Calculated properties

KSn2AsBr2 (P-6m2) by PBE -> shear modulus (VRH average) 12.26 GPa, E_Hill 31.99 GPa, stiffness matrix element C11 38.37 GPa, stiffness matrix element C12 21.30 GPa, stiffness matrix element C13 18.13 GPa, stiffness matrix element C33 55.63 GPa